{"compound": "2H-AlN", "system": "C_N–Li_Al complex, charge 0, spin 1/2, about Cs symmetry, nucleus: Al with 3 N at 1.84 to 2.01 Å, 1 C at 1.90 Å and 2 Al at 2.53 Å, 1.9 Å from the atom with the most spin", "method": "r²SCAN on HSE06 geometries", "remark": "this charge is never the stable one; the isotropic part lacks core polarization", "isotropic ²⁷Al hyperfine coupling a [MHz]": -35.5, "axial ²⁷Al hyperfine coupling b (A∥ = a + 2b) [MHz]": -0.64}